First-principles data

M'-yttrium orthotantalate (P2/c) (+1% uniaxial strain along [010]) was studied in PBEsol (remark: doubtful: the k-points may have missed a band edge, or a crossing of bands), where its electron effective mass equals 1.79 m_e.
Within rev-vdW-DF2, B3N2As (Cm) is found to have an electron effective mass of 0.44 m_e.
Within r2SCAN, Rb3NbO8 (I-42m) (-1% biaxial strain in the (100) plane) is found to have an electron effective mass of 2.30 m_e.
A 2D sheet of ordered Sn0.5Ge0.5Se (+3.6% biaxial strain in its plane) was studied in rev-vdW-DF2 (remark: doubtful), where its electron effective mass equals 0.28 m_e.
ordered In0.5Ga0.5As (Pmn2_1) was studied in LAK, where its electron effective mass equals 0.05 m_e.
Y2Al3BN6 (Cm) was studied in r2SCAN (remark: doubtful), where its electron effective mass equals 0.54 m_e.
Within PBE, NaAlSiO4 (P6_3) is found to have an electron effective mass of 0.51 m_e.
Within PBE, Na3Cl2Br (Immm) is found to have an electron effective mass of 0.37 m_e.
CuMnO2 (P-1) (+1.5% biaxial strain in the (001) plane) was studied in PBEsol (remark: doubtful: the k-points may have missed a band edge, or a crossing of bands), where its electron effective mass equals 0.85 m_e.
BaCd2P2 (P-3m1) (+1.6% biaxial strain in the (0001) plane) was studied in PBE (remark: doubtful), where its electron effective mass equals 0.14 m_e.
Within LAK, NaHTeO4 (P2_1/c) (on the lattice of NaHSeO4) is found to have an electron effective mass of 0.50 m_e.
WMoSe2Te2 (Imm2) (+3% uniaxial strain along [001]) was studied in PBE, where its electron effective mass equals 0.57 m_e.
Within PBE, aluminium oxide (R-3) (-4.5% biaxial strain in the (0001) plane, other dimensions held) is found to have an electron effective mass of 0.42 m_e.
Within rSCAN, monoclinic indium digermanate is found to have an electron effective mass of 0.25 m_e.
KBiZr2O6 (P4/mmm) was studied in LDA, where its electron effective mass equals 0.42 m_e.
GaAlAsSb (R3m) was studied in PBE (remark: doubtful: the gap is so narrow that the bands may be inverted), where its electron effective mass equals 0.05 m_e.
Within MS2, lanthanum orthotantalate (P2_1/c) (remark: doubtful) is found to have an electron effective mass of 0.64 m_e.
Within PBE, WMo3Se4Te4 (Imm2) (+0.75% biaxial strain in the (010) plane) is found to have an electron effective mass of 0.60 m_e.
Within vdW-DF, HfZrSiGeO8 (Cm) is found to have an electron effective mass of 1.03 m_e.
Sr2BiNbO6 (Pmm2) (on the lattice of Ba2BiNbO6) was studied in PBE (remark: doubtful), where its electron effective mass equals 2.09 m_e.
BaSr2Ti3O9 (P4/mmm) (+3% uniaxial strain along [110], other dimensions held) was studied in LDA, where its electron effective mass equals 0.54 m_e.
Mg2CdCaSe4 (Cm) (+2% biaxial strain in the (001) plane) was studied in r2SCAN, where its electron effective mass equals 0.22 m_e.
Mg2CdZnO4 (Pmm2) was studied in PBE+D3(BJ), where its electron effective mass equals 0.24 m_e.
Within GLLB-SC, lithium chloride (Fm-3m) (at 3 GPa) is found to have an electron effective mass of 0.46 m_e.